Calculated properties

[r2SCAN on HSE06 geometries] hexagonal boron nitride, complex of C substituting for N and a B monovacancy, at the measured lattice, charge -1, spin 1/2, about C1 symmetry, nucleus: B with 3 N at 1.46 to 1.59 Å, 3.06 Å from the atom with the most spin (remark: a lower, rearranged state exists): ¹¹B nuclear quadrupole coupling eQV_zz/h = 3.17 MHz, spin density integrated over the atom's Voronoi cell = 0.019 electrons
[HSE] aluminum nitride, complex of B substituting for Al and an Al monovacancy, charge -1, spin 1, about C1 symmetry, nucleus: B with 4 N at 1.59 to 1.66 Å, part of the defect, 1.59 Å from the atom with the most spin: ¹¹B nuclear quadrupole coupling eQV_zz/h = -0.34 MHz, EFG asymmetry parameter η = 0.53, spin density integrated over the atom's Voronoi cell = -0.012 electrons, s-orbital spin population in the atom's PAW sphere = -0.005 electrons, N_p↑ − N_p↓ in the atom's PAW sphere = -0.015 electrons